| Crystal | Symmetry | Case | experiment | Theory | Work function [eV] |
|---|---|---|---|---|---|
| trigonal Hf2N3Ti | P-3m1, No. 164 | (10-10) surface plane, slab thickness = 5.4 Å | - | PBE | 3.93 |
| tetragonal AlI2Ti5 | I4/mmm, No. 139 | sheet, 2-layer stack | - | optB88-vdW | 3.80 |
| WMoGeSi3 | Amm2 | (010) surface, 4.6 Å film | - | PW91 | 4.40 |
| trigonal triniobium octachloride | P-3m1, No. 164 | sheet, 3-layer stack | - | PBE+D3(BJ) | 4.58 |
| orthorhombic tantalum disilicide | Fddd, No. 70 | (001) surface plane, slab thickness = 8.7 Å | TaSi2 (P6222): work function = 4.71 eV (298 K) | PBE | 4.33 |
| orthorhombic Al3Cu2Ir | Cmmm, No. 65 | (010) surface plane, slab thickness = 6.3 Å | - | optB88-vdW | 4.69 |
| cubic trisodium bismuthide | - | (110) surface plane, slab thickness = 10.8 Å | - | PBEsol | 3.29 |
| Sn2CGe | P3m1 | (11-20) surface, 5.9 Å film | - | PBE | 4.09 |
| tetragonal tantalum monophosphide | I41md, No. 109 | (110) surface plane, slab thickness = 4.7 Å | - | LAK | 4.54 |
| titanium monosilicide | - | (010) film, approx. thickness 9 Å, Cu instead of the outermost Si | - | PBE | 4.05 |
| Au2CdHfSn2 | R3m | (11-20) surface, 6.9 Å film | - | PBE | 4.36 |
| monoclinic S4SnZr | P2/m, No. 10 | sheet, 3-layer stack | - | optB88-vdW | 6.66 |